Compound	Space group	Functional	Remark	Result
AlPO4	I-4	r2SCAN	without LO-TO splitting	highest optical phonon frequency at Γ 1117 1/cm
GaBAsSb	Pmm2	PBE	-	minimum optical phonon frequency ω_min at the Γ point (imaginary modes negative) 69.69 1/cm